First-principles data

[transition-state theory on PBEsol] isolated Mo adatom on Cu(111) with 25% Ta in the top layer (remark: not checked against measurements; the adatom is metastable, as it's lower once it enters or rearranges the surface; the adatom is partly embedded, or the surface buckles under it; functionals disagree on its spin; the added element's arrangement is assumed; the prefactor is assumed, and may be tenfold off): rate constant k_hop(25 °C) per path, easiest direction = 1.4e+06 s⁻¹, rate constant k_hop(100 °C) per path, easiest direction = 3.7e+07 s⁻¹, rate constant k_hop(250 °C) per path, easiest direction = 1.7e+09 s⁻¹, rate constant k_hop(400 °C) per path, easiest direction = 1.6e+10 s⁻¹